formula, symmetry, method, result
Pm2TbHoN4, P2/m, r2SCAN, electron m* (∥ b) 0.15 m₀; m_e* at 10° from [10−1] 0.16 m₀; m_e* at 10° from [101] 0.17 m₀
RbOsO3, P6_3/mmc, r2SCAN, in-plane electron effective mass m*_ab 12 m₀; electron effective mass along [001] 0.29 m₀
LiAgMnCl6, P-31c, r2SCAN+U, in-plane electron effective mass m*_ab 2.1 m₀; electron effective mass along [001] 1.7 m₀
SnMoF6, P-1, r2SCAN+U, electron mass 12° off the a-axis 43 m₀
C8H8Br2CdN2S2, P-1, r2SCAN+rVV10, electron effective mass m_e* at 5° from c 2.0 m₀; effective electron mass at 9° to the a* axis 5.2 m₀; conduction-band effective mass 18° off the ac-plane normal 12 m₀
Cu3NbSe2S2, Cmm2, r2SCAN, effective mass of electrons along the crystallographic a axis 1.0 m₀; electron m* (∥ b) 1.3 m₀; electron effective mass along [001] 1.3 m₀
CaTeO3, P2_1/c, r2SCAN, effective mass of electrons along the crystallographic a axis 1.2 m₀; electron m* (∥ b) 1.8 m₀
RbHBrF, Cm, r2SCAN+rVV10, effective electron mass at 20° to the a* axis 0.37 m₀; electron m* (∥ b) 0.41 m₀; electron effective mass m_e* at 20° from c 0.45 m₀